## Pt2Al (No. 62), (100) facet, t_film = 8.1 Å
mBEEF results
density of states within about 0.2 eV of the Fermi level: 0.447 states/eV per atom